Computed values

Compound & Symmetry & Theory & Remark & Result \\
\hline
HoMo$_2$SbO$_9$ & C2/c & HSE06 & 4f levels left out & computed minimum direct energy gap 4.25 eV; computed E$_g$ (with SOC) 4.21 eV \\
Ru$_4$SeS$_7$ & R3 & HSE06 & - & computed minimum direct energy gap 1.90 eV; computed E$_g$ (with SOC) 1.59 eV \\
Th$_2$MgZnAs$_2$N$_2$ & P$\bar{4}$m2 & HSE06 & - & computed minimum direct energy gap 1.58 eV; computed E$_g$ (with SOC) 1.39 eV \\
CuInHfS$_4$ & P4$_1$22 & HSE06 & - & computed minimum direct energy gap 1.51 eV \\